First-principles data

Task: estimate the PBEsol result for the band of the bend of OH bonded to Si (mixed with the Si-O stretch of O bonded to Hf and Si; the higher in wavenumber of 2 such; one mode per cell) at the reacting site before the step O-Hf(C5H5)(OH)2* + H2O → O-Hf(OH)3* + CpH (earlier: HfCp(NMe2)3 binds at O-H and loses NMe2 as HNMe2, then H2O replaces the grafted group's NMe2 with OH, releasing HNMe2 (twice)) on α-cristobalite SiO2(101) with 4.9 single silanols per nm² (1.6 nm² cell) (remark: such values missed their lab check in r2SCAN+rVV10).
Answer: harmonic frequency ω 1121 cm-1